First-principles data

| Compound | System | Functional | Remark | Mean on-site electrostatic potential of the top layer with respect to that of the bottom layer [mV] |
|---|---|---|---|---|
| AbC AcB-stacked antiparallel bilayer PbBr2 of CdI2 type | sites lettered from the bottom, anions in capitals | rev-vdW-DF2 with spin-orbit coupling | not checked against measurements | -24.6 |